Calculated properties

formula & system & functional & remark & C_Q(⁷¹Ga) [MHz] & η_Q \\
\hline
InGaZnO4 in the amorphous phase & Ga atom (bonded to 4 O; 3.51 Å from the defect) at interstitial H (charge +1; as a hydroxyl; nearest metals Ga at 2.5 Å, Zn at 2.5 Å, Zn at 2.5 Å, Zn at 2.6 Å and Ga at 3.0 Å) & DFT (r2SCAN) & such values missed their lab check; a learned potential made the glass & 9.4 & 0.77 \\